Calculated properties

[LDA] GeGa2Se2Te2 (space group I-4m2): atomic volume = 23.3 Å³/atom